Computed values

formula; symmetry; system; functional; remark; result
CdSiP2; I-42d; Ce on Cd's site; DFT-HSE06; -; "ε(+/0) − E_v 1.98 eV; E_c − ε(+/0) 0.03 eV"
3C-silicon carbide; -; boron on the silicon site adjacent to phosphorus on the silicon site; DFT-HSE06; -; pair binding energy (positive means attraction) for B_Si⁻ + P_Si⁺ → (B_Si–P_Si)⁰ 0.51 eV
Ca2VO4Cl; Pbcm, no. 57; vacant vanadium site; r²SCAN with HSE06 band edges; further charges may be stable; "number of unpaired electrons per defect of charge -4 1; number of unpaired electrons per defect of charge -5 0.00"
wurtzite AlN; P63mc; Ca on Al's site next to S on N's site; DFT-HSE06; -; "pair binding energy (positive means attraction) for Fermi level at the valence band maximum -0.13 eV; pair binding energy (positive means attraction) for Fermi level in the middle of the gap 0.41 eV; pair binding energy (positive means attraction) for Fermi level at the conduction band minimum 0.11 eV; pair binding energy (positive means attraction) for neutral defects 4.68 eV"
C11H16Cl3N5Pd; P-1; N vacancy, site 2i at 0.1 0.8 0.45; r²SCAN+rVV10 with HSE06 band edges; -; "zero-phonon line (ZPL) for electron capture at q = +1 2.96 eV; Franck-Condon shift d_FC for capture of an electron by a center of charge +1 0.47 eV; mean phonon energy of the q → q − 1 electron-capture transition with q = +1 75 meV; classical electron capture barrier for charge state +1 3.27 eV; vertical emission energy for radiative electron capture by the +1 state 2.49 eV; emission FWHM at 300 K for electron capture in charge state +1 0.47 eV"
Zr2TiZn3; P4/mmm, no. 123; (101) surface, top layer Zn, then Zr; DFT-r2SCAN; -; surface energy 2.10 J m⁻²
IGZO; P2/m, no. 10; hafnium on the indium site adjacent to a vacant zinc site, ordered alloy structure; DFT-HSE06; "the host may rearrange around Hf_In–v_Zn(+2); a lower state of Hf_In–v_Zn(+2) may be missing"; magnetic moment (q = +2) 1 μB
zinc-blende gallium arsenide; -; Va_Ga-mediated Mg_Ga diffusion, net charge -4; DFT-r2SCAN; "The guest and the vacancy have formal charges of one sign, so they may repel, and be kept together only by the definition; In r2SCAN a form with the empty site further from the guest, or the host further rearranged, lies up to 0.2 eV below the lowest compact form; The r2SCAN search in 216 sites also met a path whose top is at only about 1.8 eV"; "ΔE_m for 3D migration 2.11 eV; energy of the highest saddle point for an impurity jump 0.99 eV"
MgCd2ZnSe4; I-4, no. 82; (001) surface, top layer a half layer of CdZn, then 2 Se; r²SCAN+rVV10; -; "averaged surface energy E_surf 0.89 J m⁻²; occupied surface-state energy relative to the VBM 0.96 eV; mean direction-averaged surface stress (tensile positive) 0.1 N/m"
BaP3; C2/m, no. 12; carbon on the phosphorus site, 4i site, fractional coordinates 0.41, 0, 0.02, growth regime where this defect forms most readily; r²SCAN+rVV10 with HSE06 band edges; -; defect formation energy E^f for a mid-gap Fermi level 2.10 eV
MnInCr4S8; F-43m; (111) surface, ending in Cr over In; DFT-r2SCAN; -; vacuum work function 3.90 eV
SmAuAl; Pnma, no. 62; (001) surface, top layer Sm, then Au; DFT-r2SCAN; -; out-of-plane displacement of outer samarium atoms (positive away from the slab centre) -0.12 angstrom